Calculated properties

Task: estimate the DFT-PBEsol result for Al3In2P4As (11-20) in R3m (6.0 Å thick film).
Answer: ionization potential (IP) 5.49 eV

Q: What does DFT-PBEsol give for neutral antisite Be on the Ni sublattice in NiBe4Si in F-43m (24-atom supercell)?
A: The mean density of states in a window of roughly ±0.4 eV centred on EF is 0.236 states/eV per atom.

Q: What does DFT-r2SCAN give for GaAlAg2Te4 in I-4?
A: The shear sound speed (polycrystalline) is 1.793 km/s and the elastic Debye temperature θD is 191.2 K.

Q: What does PBE0 give for Sn3SiC4 in P-43m?
A: The theoretical largest energy gap near the Fermi level is 3.144 eV and the theoretical HOMO-LUMO energy gap ΔEHL is 3.144 eV.

Task: estimate the r2SCAN+D3(BJ) result for Ti2S3Se in P3m1.
Answer: cell parameter a 3.434 Å and c lattice constant 11.60 Å

Task: estimate the revPBE result for C40 NbSi2 (0001) in P6222 (10.9 Å thick film) (remark: doubtful: it includes the strain energy of another functional's geometry).
Answer: surface energy 2.13 J/m2

Q: What does AM05 give for a neutral Li monovacancy in trigonal NbLiO3 (relative to the pure elements, supercell of 40 atoms) (remark: doubtful: it includes the strain energy of another functional's geometry)?
A: The defect formation enthalpy ΔHf is 5.17 eV.

Q: What does DFT-r2SCAN give for Ta2YLa5O14 in C2/m?
A: The enthalpy of formation is -3.69 eV per atom.

Q: What does DFT-PBEsol give for AgAu4Y in F-43m?
A: The cell parameter a is 7.692 Å.

Task: estimate the vdW-DF-cx result for a neutral Sr-on-Pd antisite in SrPd3O4 in Pm-3n (32-atom cell).
Answer: mean density of states in a window of roughly ±0.4 eV centred on EF 0.203 states/eV per atom

Task: estimate the mBJ result for corundum-type In2O3 in R-3c.
Answer: theoretical largest energy gap near the Fermi level 3.190 eV and theoretical HOMO-LUMO energy gap ΔEHL 3.190 eV
As measured, it has a band gap of 3.0 eV (corundum type, approximate).

Q: What does DFT-PBE give for ordered Sc0.8In0.2N (001) in I4/m (9.1 Å thick film)?
A: The average nearest-neighbor distance ⟨dNN⟩ is 2.206 Å, the height difference between the highest and lowest nuclei in the film is 6.923 Å and the smallest interatomic separation is 2.176 Å.

Q: What does PBE+D3(BJ) give for a neutral S monovacancy (site 2 of 3) in ordered NbS1.5Se0.5 in P-6m2 (36-atom supercell) (remark: doubtful)?
A: The mean density of states in a window of roughly ±0.4 eV centred on EF is 0.650 states/eV per atom.

Q: What does DFT-PBEsol give for O replacing N in Ti4BNS2 in P-3m1 (sublattice concentration 1/4)?
A: The energy of substitution is -0.89 eV.

Q: What does SCAN give for Y3ScIn2N6 in Pmmm?
A: The theoretical largest energy gap near the Fermi level is 0.712 eV and the theoretical HOMO-LUMO energy gap ΔEHL is 0.712 eV.

Q: What does PBE0@PBE give for SnGeSSe (11-20) in R3m (8.0 Å thick film)?
A: The electron affinity χ is 3.37 eV.

Task: estimate the r2SCAN+D3(BJ) result for BiSbS3 in Cm.
Answer: calculated density 5.533 g/cm³, average nearest-neighbor distance ⟨dNN⟩ 2.538 Å, cell parameter a 14.44 Å, lattice parameter b 3.848 Å, c lattice constant 9.265 Å and angle between the a and c axes of the conventional cell 95.29 deg

Task: estimate the DFT-PBE result for neutral C in an interstitial position in ordered Zr0.5Ti0.5H in Pmmm (relative to the pure elements, supercell of 32 atoms) (remark: doubtful: it includes the strain energy of another functional's geometry).
Answer: defect formation enthalpy ΔHf -0.32 eV

Q: What does DFT (LDA) give for ordered PbTe0.5S0.5 (11-20) in R-3m (8.9 Å thick film)?
A: The ionization potential (IP) is 5.02 eV.

Task: estimate the PBE+D3(BJ) result for a sheet of HfZrSe3Te in Pm (1 layer).
Answer: energy of cleavage 0.44 J/m2

Task: estimate the DFT-PBE result for a neutral N monovacancy (site 1 of 2) in MoTiN in P31m (relative to the pure elements, supercell of 27 atoms).
Answer: defect formation enthalpy ΔHf 2.93 eV

Task: estimate the rev-vdW-DF2 result for TiMoTe4 in P-6m2.
Answer: mean density of states in a window of roughly ±0.4 eV centred on EF 0.409 states/eV per atom

Task: estimate the DFT-PBEsol result for neutral H in an interstitial position in cubic WO3 (32-atom supercell) (remark: doubtful).
Answer: highest spin moment of any atom 0.771 μB

Q: What does DFT-PBE give for AlLaGe (110) in I41md (6.2 Å thick film)?
A: The surface energy is 0.93 J/m2.

Task: estimate the DFT (LDA) result for Al3Mo3Ti in R3.
Answer: mean density of states in a window of roughly ±0.4 eV centred on EF 0.801 states/eV per atom

Q: What does DFT-HSE06 give for spinel MgGa2O4 in Fd-3m?
A: The theoretical band gap is 5.06 eV.

Q: What does PET-OMat-S (machine-learned potential) give for a neutral Te vacancy in 1T-TiTe2 in P-3m1 (27-atom cell, Te-rich) (remark: doubtful: it includes the strain energy of another functional's geometry)?
A: The defect formation enthalpy ΔHf is 1.70 eV.

Q: What does WC give for MoW2Si6 (001) in C2/m (8.9 Å thick film)?
A: The mean density of states in a window of roughly ±0.2 eV centred on EF is 0.485 states/eV per atom.

Q: What does HSEsol give for WTeO6 (10-10) in R-3 (7.3 Å thick film)?
A: The theoretical min. direct gap is 2.437 eV.

Task: estimate the PBE+D3(BJ) result for SnSi4C3Ge2 in Cm.
Answer: mean density of states in a window of roughly ±0.4 eV centred on EF 0.168 states/eV per atom

Q: What does optB86b-vdW give for S replacing N (site 2 of 5) in ordered Ta0.6Nb0.4N in Amm2 (20% S-doped)?
A: The mean density of states in a window of roughly ±0.4 eV centred on EF is 0.237 states/eV per atom.

Task: estimate the AM05 result for a neutral O monovacancy (site 4 of 4) in TaFeLaKO6 in P4mm (relative to the pure elements, supercell of 30 atoms) (remark: not the ground state; doubtful: it includes the strain energy of another functional's geometry).
Answer: defect formation enthalpy ΔHf 3.63 eV